DFT results

According to BEEF-vdW, Ta3MoW4B4 (Amm2) (remark: doubtful: it includes the strain energy of another functional's geometry) has an E_form of -0.4 eV per atom.
According to HSE, In6NSbP2As2 (Cm) (remark: doubtful: it includes the strain energy of another functional's geometry) has an E_form of -0.1 eV per atom.
According to PET-OMat-S (machine-learned potential), Co5IrTi4V2 (Cm) has an E_form of -0.4 eV per atom.
According to r²SCAN, Al5AsN2PSb (Cm) has an E_form of -0.6 eV per atom.
According to HSE06+D3(BJ), IrSnSe4 (C2/m) (remark: doubtful: it includes the strain energy of another functional's geometry) has an E_form of -0.4 eV per atom.
At the HSE level, HfTiAu2 (C2/m) shows an E_form of -0.5 eV per atom.
At the GGA-PBEsol level, Ba3Ge4Pd2 (C2/m) shows an E_form of -0.7 eV per atom.
At the r²SCAN-L level, Cu2Pt3W (P4/mmm) (remark: doubtful: it includes the strain energy of another functional's geometry) shows an E_form of -0.2 eV per atom.
At the MACE-MPA-0 (machine-learned potential) level, AuNi2Pt2Sc (Imm2) shows an E_form of -0.5 eV per atom.
At the r²SCAN+D3(BJ) level, Bi2O7Ti2 (C2/m) (remark: doubtful: it relaxed to a cell whose proportions differ from the given one's by over 8%) shows an E_form of -2.4 eV per atom.
At the DFT-LDA level, Ga4Ge2Sc3 (P-62m) (remark: doubtful: it includes the strain energy of another functional's geometry) shows an E_form of -0.6 eV per atom.
At the SevenNet-l3i5 (machine-learned potential) level, Ag2CuSe4Sn (I-42m) shows an E_form of -0.2 eV per atom.
At the HSE level, AuBiIn (R-3m) (remark: doubtful: it includes the strain energy of another functional's geometry) shows an E_form of -0.1 eV per atom.
According to rMS-RPBEl, Ta2W5 (R-3m) (remark: doubtful: it includes the strain energy of another functional's geometry) has an E_form of -0.1 eV per atom.
At the HSE level, VNiGe (P21/m) (remark: doubtful: it includes the strain energy of another functional's geometry) shows an E_form of -0.4 eV per atom.
According to DFT-LDA, H6IrLiRb2 (P-3m1) (remark: doubtful: it includes the strain energy of another functional's geometry) has an E_form of -0.6 eV per atom.